Computed values

r²SCAN run on CoFe4NiPt6 [P4/mmm, tetragonal], superlattice, 1/1 stacking finished: formation energy = -0.27 eV/atom